formula	space group	system	method	result
ScAu2AgGa2	P-3m1	-	PET-OMAD-S (machine-learned potential)	enthalpy of formation -0.48 eV per atom
monoclinic Br2 Se2 Zr1	C2/m, No. 12	Te_Br, 1/12 substitution	DFT-LDA	net μ_spin per cell 1 μB; maximum site-projected spin moment 0.694 μB